Simulation summary

At the GGA-PBEsol level, randomly distributed C interstitials in Al3Zr (space group No. 139) (Al3Zr-type structure, defect concentration 5.8 per 100 sites of the host lattice) shows a typical distance from C to the nearest C of 4.06 Å, a typical distance from C to the nearest Zr of 2.19 Å, a typical distance from C to the nearest Al of 2.00 Å, a typical distance from Zr to the nearest Zr of 3.99 Å, a typical distance from Zr to the nearest Al of 2.82 Å and a typical distance from Al to the nearest Al of 2.80 Å.